DFT results

We ran r2SCAN+rVV10 on EtSH adsorbed on Ge(111), with one Cl on each top Ge atom (coverage 0.80 per nm², intact) and found that its shortest nonbonded distance from adsorbate S to surface Cl is 3.48 Å.